First-principles data

r2SCAN predicts that BiNb<sub>2</sub>O<sub>10</sub>Ta (#38) has a formation energy of -2.28 eV atom⁻¹. MACE-MPA-0 (machine-learned potential) gives Si2CO6 (C2) (+2.4% uniaxial strain along [010]) a strain-induced change in total energy of 2.634 meV per atom and a uniaxial stress (+ tensile, − compressive) of 3.277 GPa. PET-OMat-S (machine-learned potential) gives BC<sub>3</sub>CoSc<sub>3</sub> (#8) (remark: without LO-TO splitting) an ω<sub>max</sub>(Γ) of 1083 cm-1. TPSS gives HfNb<sub>2</sub>O<sub>9</sub>Pb<sub>3</sub> (#65) (+1% biaxial strain in the (100) plane) a calculated E<sub>g</sub> of 0.00 eV.